rhombohedral Al2O3(01-12)/Mo(100) was studied in r²SCAN+rVV10 (remark: this method missed its lab check), where its film material's bulk k-value (static, out-of-plane) equals 9.78 and its bulk electronic dielectric constant of the film material normal to the interface equals 3.11. Within r²SCAN, In segregated at the SiO2/Si(001) interface on the Si site, graded interface model (incorporated dose: 0.42x10^14 at/cm2) (remark: includes band bending; an idealized interface; this method failed its lab check) is found to have an electron potential energy step due to the dopant, SiO2 side minus Si side of 0.24 eV.